Computed values

Compound	Case	Theory	Reacting Al···N separation at the transition state [angstrom]	Reacting Al···C separation at the transition state [angstrom]	Reacting C···W separation at the transition state [angstrom]	Reacting N···W separation at the transition state [angstrom]
bare W(110) surface	reaction [C2H6N]* + AlMe2(OiPr) → Me* + [C2H6N]AlMe(OiPr) (AlMe2(OiPr) = isopropoxodimethylaluminium) at a full inhibitor layer of bis(dimethylamino)dimethylsilane (bound by SiMe2(NMe2)2 → SiC4H12N* + C2H6N*; 1.3 per nm²), simulation cell cross-section 1.48 nm²	r2SCAN+rVV10	3.10	2.26	3.93	2.29